First-principles data

When alpha-Bi2SeO5 [Aem2, #39] (shear strain of +3.6% between the [001] and [100] directions) is calculated with DD-RSH-CAM, the calculated lowest direct band-gap energy E_dir is 4.992 eV.
When orthorhombic AgIrRh4Ni2Al8 [Imm2, #44] is calculated with PET-OMat-S (machine-learned potential), the ΔEf is -0.78 eV per atom.
When Be3Zn2CdSe3Te3 [Cm] is calculated with PBEsol, the ΔEf is -0.41 eV per atom.
We ran HSE06+D3 on monoclinic PS3F [Pc, #7] (+3.6% biaxial strain parallel to (100)) and found that its calculated lowest direct band-gap energy E_dir is 3.469 eV and its reciprocal of the direction-averaged inverse hole effective mass is 1.448 m₀.